Simulation summary

Task: estimate the r2SCAN+rVV10 result for an Ag(110) [Fm-3m]/OsAl<sub>2</sub>(110) [I4/mmm] junction, lattice match 3.
Answer: minimum atom–atom distance between film and substrate 2.63 Å and interface dipole potential step ΔV -0.697 eV